Computed values

compound	space group	case	functional	remark	result
cubic Y₂O₃	-	(Si_Y + F_O) complex, charge 0, on the Y site with 6 O at 2.25 to 2.33 Å, atom: O with 1 Si at 1.71 Å and 3 Y at 2.42 to 2.52 Å, 1.7 Å from the defect	r2SCAN	-	net Bader charge on O in the ground state -1.59 e; change in O Bader charge relative to the perfect crystal -0.12 e
α-cristobalite SiO₂(101) slab with single (Q3) silanols at a coverage of 4.9 nm⁻²	-	O atom (in C5H14OSbSeSi; bonded to C and Sb; accepting an H bond from O) of the adsorbed product of the step O-Sb(OEt)2* + Se(SiMe3)2 → O-Sb(OEt)(Se(SiMe3))* + SiMe3(OEt) (earlier: Sb(OEt)3 binds at O-H and loses OEt as EtOH), areal coverage of 0.61 per square nanometer	r2SCAN on r2SCAN+rVV10 geometries	the product may have lower forms; less sure, as electrons probably drifted into a level that the hole pulls down	final-state Bader charge of O, including the core-hole charge -0.71 e; adsorbate's uptake of Bader electrons in response to core ionisation (overstates the charge transfer) 0.14
hydroxylated (-111) surface of monoclinic HfO₂ (2.3 terminal OH/nm², 2.3 bridging OH/nm², 2.3 H₂O/nm²)	-	surface O atom (bonded to H and Hf, and to Zr of the adsorbate; accepting an H bond from O, donating an H bond to O; 0.2 Å below the adsorbate-free surface's top heavy atom) beside reacted Zr(NMe2)4 (turned into C8H26N4Zr (with H2 from the slab, on O)), areal coverage of 0.76 per square nanometer	r2SCAN on r2SCAN+rVV10 geometries	other products may be lower	O Bader charge (ground state) -1.36 e; final-state Bader charge of O, including the core-hole charge -0.82 e
monoclinic ZrO₂	P2₁/c, No. 14	(Oᵢ + Ti_Zr) complex, defect charge of -2	r2SCAN	-	Bader charge of one O atom 2.3 Å from the defect center -1.32 e; Bader charge of one O atom 2.9 Å from the defect center -1.29 e; Bader charge of one O atom 3.0 Å from the defect center -1.19 e; Bader charge of one O atom 3.2 Å from the defect center -1.36 e; average Bader charge of 2 O atoms 3.4 Å from the defect center -1.34 e; Bader charge of one O atom 3.6 Å from the defect center -1.33 e
W(110) with one threefold-site O atom per two top-layer W atoms (2×1 periodicity)	-	surface O atom (bonded to 3 W, and to Ti of the adsorbate; 0.3 Å above the adsorbate-free surface's top heavy atom; one of 2 alike) beside the adsorbed product of the step TiCl4 → TiCl3* + Cl*, areal coverage of 0.88 per square nanometer	r2SCAN on r2SCAN+rVV10 geometries	the product may have lower forms	O Bader charge (ground state) -1.18 e; final-state Bader charge of O, including the core-hole charge -0.79 e; spread of the O 1s initial-state shifts across like atoms (highest minus lowest) 0.19 eV
OH-terminated anatase TiO₂(001) (4.7 terminal OH nm⁻²)	-	surface O atom (bonded to Ti, and to Ti of the adsorbate; accepting an H bond from O; 0.1 Å above the adsorbate-free surface's top heavy atom) beside the adsorbed product of the step O-H* + Ti(C5Me5)(OMe)3 → O-Ti(C5Me5)(OMe)2* + MeOH, areal coverage of 0.78 per square nanometer	r2SCAN on r2SCAN+rVV10 geometries	the real surface's full reconstruction is left out; the product may have lower forms	O Bader charge (ground state) -1.14 e; final-state Bader charge of O, including the core-hole charge -0.73 e
corundum (Al₂O₃)	-	(Zr_Al + Hf_Al) complex, defect charge of 0	r2SCAN	-	average Bader charge of 3 O atoms 1.7 Å from the defect center -1.54 e; average Bader charge of 6 O atoms 2.9 Å from the defect center -1.59 e; average Bader charge of 5 Al atoms 3.0 Å from the defect center 2.51 e; average Bader charge of 2 O atoms 4.6 Å from the defect center -1.68 e; average Bader charge of 3 O atoms 5.9 Å from the defect center -1.67 e
pristine (10-10)-oriented slab of wurtzite-phase ZnO	-	surface O atom (bonded to Zn, and to W of the adsorbate; 2.0 Å above the adsorbate-free surface's top heavy atom) beside the adsorbed product of the step WF5* → WF4* + F* (earlier: WF6 dissociates at its bond to F), areal coverage of 0.75 per square nanometer	r2SCAN on r2SCAN+rVV10 geometries	the product may have lower forms; less sure, as electrons probably drifted into a level that the hole pulls down	final-state Bader charge of O, including the core-hole charge -0.62 e